{"formula": "Rb2ZrBr3Cl3", "sg": "Fmm2, #42", "xc": "r²SCAN", "remark": "doubtful: the cell and its end members may not have kept one structure", "energy of mixing from Rb2ZrBr6 and Rb2ZrCl6 in the Fm-3m structure [meV/atom]": 3.232}